According to GGA-PBEsol, O₆Si₂Sn (#5) has a computed band gap of 3.33 eV. At the HSE06@PBE level, willemite-II silicon nitride (-3% biaxial strain in the (110) plane) shows a computed Eg (direct) of 5.475 eV. Experiment gives unstrained Si3N4 (γ, spinel, Fd-3m) a band gap of 5.05 eV.